{"formula": "Zn₃Mo₂O₉", "sg": "P2₁/m, no. 11", "xc": "derived from HSE06, and from the study of self-trapping (r2SCAN, with the carrier's self-interaction removed), with any spin-orbit correction", "theoretical band gap (including any spin-orbit correction) minus the self-trapped hole level depth [eV]": 3.57}